Computed values

Within transition-state theory on r2SCAN+rVV10, the reaction N-H* + Ru(EtCp)(dmpd) → N-Ru(dmpd)* + EtCpH (Ru(EtCp)(dmpd) = (2,4-dimethylpentadienyl)(ethylcyclopentadienyl)ruthenium) at a full inhibitor layer of butanal (bound by butanal → C4H8O*; 0.9 per nm²) on non-crystalline Si3N4 with 4.3 surface NH2 and 4.3 surface NH per square nanometer (1.16 nm² surface unit cell, gas-phase pressure of 10 Pa) (remark: not checked against measurements; crowded by its periodic images; its edge-sharing tetrahedra may be unusually reactive; one patch of a glass that a learned potential made; the slab has a lower form; with estimated vibrations) is found to have a log10 of the attempt frequency for reaction from the adsorbed state in s⁻¹ at 250 °C of 12.4 and a log10(k/s⁻¹) from the adsorbed state at 250 °C of -6.4.